ZrRu₂Si₂ (space group I4/mmm), fixed ZrNi₂Si₂ cell by LDA -> density of states within about 0.2 eV of the Fermi level 0.649 states/eV per atom
SrHfCoAs₂ (space group I4̄m2) by PBEsol+SOC -> density of states within about 0.2 eV of the Fermi level 0.458 states/eV per atom, largest spin moment on one atom 1.109 μB, largest orbital moment on one atom, in size 0.097 μB
ZrPd₂Au (space group I4/mmm) by HSE -> density of states within about 0.2 eV of the Fermi level 0.278 states/eV per atom, mean Fermi velocity 6.970 10⁵ m/s
Sc2NbSi2 (space group P4/mbm) by GGA-PBEsol -> density of states within about 0.2 eV of the Fermi level 0.757 states/eV per atom, shear modulus (Hill average) 88.21 GPa, Young's modulus (Hill average) 213.7 GPa, elastic constant C11 275.7 GPa, elastic constant C12 64.19 GPa, elastic constant C13 76.74 GPa
Cd₂PtAg (space group P4/mmm) by rev-vdW-DF2 -> density of states within about 0.2 eV of the Fermi level 0.337 states/eV per atom
In₂AlP₃ (space group P3̄m1), biaxially strained by -3% in the (0001) plane by vdW-DF3-opt2 -> density of states within about 0.2 eV of the Fermi level 0.507 states/eV per atom, energy relative to the unstrained cell 15.32 meV/atom, mean in-plane stress, positive in tension -4.051 GPa
NbMoCuAl5 (space group Pmm2) by HSE -> density of states within about 0.2 eV of the Fermi level 0.245 states/eV per atom
HfTaNbC₂ (space group Imm2), biaxially strained by +1% in the (001) plane by r²SCAN -> density of states within about 0.2 eV of the Fermi level 0.302 states/eV per atom, energy relative to the unstrained cell 4.530 meV/atom, mean in-plane stress, positive in tension 5.113 GPa
Nb₃Ni₂ (space group I4/mmm), fixed Nb₃Pd₂ cell by r2SCAN+rVV10 -> density of states within about 0.2 eV of the Fermi level 0.996 states/eV per atom
MoCr₇ (space group I4/mmm) by GGA-PBEsol -> density of states within about 0.2 eV of the Fermi level 0.725 states/eV per atom, shear modulus (Hill average) 126.6 GPa, Young's modulus (Hill average) 329.7 GPa, elastic constant C11 432.3 GPa, elastic constant C12 235.5 GPa, elastic constant C13 163.5 GPa
ZrWS₄ (space group Cm) by r2SCAN+D3(BJ)-ATM -> density of states within about 0.2 eV of the Fermi level 0.441 states/eV per atom
SrCa3Cu2 (space group P4mm) by r2SCAN+SOC -> density of states within about 0.2 eV of the Fermi level 0.889 states/eV per atom
MgCuO2 (space group Cmme), +3% uniaxial strain along [010], other dimensions held by mBEEF -> density of states within about 0.2 eV of the Fermi level 0.262 states/eV per atom
Be (space group P63/mmc), +1.8% shear strain between [0001] and [11-20] by revTPSS -> density of states within about 0.2 eV of the Fermi level 0.069 states/eV per atom, Drude plasma energy (mean over directions) 5.783 eV, resistivity times mean free path, ρλ (mean over directions) 18.85 10⁻¹⁶ Ω m², energy relative to the unstrained cell 1.385 meV/atom, shear stress 3.131 GPa
NiCuAs (space group P4/nmm) by HSE -> density of states within about 0.2 eV of the Fermi level 0.454 states/eV per atom
ZrIrP (space group P6̄2m) by GGA-PBEsol -> density of states within about 0.2 eV of the Fermi level 0.703 states/eV per atom, shear modulus (Hill average) 79.59 GPa, Young's modulus (Hill average) 214.3 GPa, elastic constant C11 364.8 GPa, elastic constant C12 170.4 GPa, elastic constant C13 180.7 GPa
TaAuZn₂ (space group Fm3̄m) by vdW-DF-cx -> density of states within about 0.2 eV of the Fermi level 0.650 states/eV per atom, mean Fermi velocity 3.275 10⁵ m/s
β-CoGa, at a pressure of 3 GPa by SCAN -> density of states within about 0.2 eV of the Fermi level 0.578 states/eV per atom, mean Fermi velocity 2.601 10⁵ m/s
LaAg2Al2 (space group I4/mmm), +1% uniaxial strain along [110] by GGA-PBEsol -> density of states within about 0.2 eV of the Fermi level 0.623 states/eV per atom, energy relative to the unstrained cell 0.365 meV/atom, uniaxial stress, positive in tension 0.641 GPa
TiV2Cr (space group P4/mmm) by WC -> density of states within about 0.2 eV of the Fermi level 1.605 states/eV per atom, mean Fermi velocity 2.870 10⁵ m/s
Ba2Cu3P (space group Pmm2) by HSE -> density of states within about 0.2 eV of the Fermi level 0.363 states/eV per atom
YHf₂N₃ (space group I4/mmm) by rev-vdW-DF2 -> density of states within about 0.2 eV of the Fermi level 0.241 states/eV per atom
BaPtNiAs2 (space group I-4m2) by HSE -> density of states within about 0.2 eV of the Fermi level 0.503 states/eV per atom
hexagonal iron monogermanide by vdW-DF-cx -> density of states within about 0.2 eV of the Fermi level 0.806 states/eV per atom, spin polarisation near the Fermi level -53.12 %, largest spin moment on one atom 1.364 μB; vs measured: ordered moment 1.7 μB (hexagonal, for Fe, neutron diffraction)
Ag₂SnSb (space group R3m) by vdW-DF-cx -> density of states within about 0.2 eV of the Fermi level 0.408 states/eV per atom, mean Fermi velocity 8.372 10⁵ m/s
PdSiSO₂ (space group Pmma), at a pressure of 4 GPa by GGA-PBEsol -> density of states within about 0.2 eV of the Fermi level 0.125 states/eV per atom
TaNb₃ (space group Cmcm) by HSE -> density of states within about 0.2 eV of the Fermi level 1.101 states/eV per atom
NbCo₂Cu (space group P4/mmm), fixed NbRh₂Cu cell by HSE -> density of states within about 0.2 eV of the Fermi level 0.633 states/eV per atom, spin polarisation near the Fermi level 13.16 %, largest spin moment on one atom 2.205 μB
TaNbMoP₃ (space group Cm) by SCAN -> density of states within about 0.2 eV of the Fermi level 0.371 states/eV per atom
PdNiAuIn (space group Pmmm), -3% (001) biaxial strain, out-of-plane dimension fixed by r²SCAN -> density of states within about 0.2 eV of the Fermi level 0.252 states/eV per atom, energy relative to the unstrained cell 34.22 meV/atom, mean in-plane stress, positive in tension -12.80 GPa
lutetium monoxide (space group P6₃/mmc) by HSE -> density of states within about 0.2 eV of the Fermi level 0.327 states/eV per atom, mean Fermi velocity 5.787 10⁵ m/s
WCu₅ (space group R32), fixed WPt₅ cell by vdW-DF-cx (remark: doubtful: the cells may be in different spin or electronic states, so their differences needn't come from the stated change) -> density of states within about 0.2 eV of the Fermi level 1.052 states/eV per atom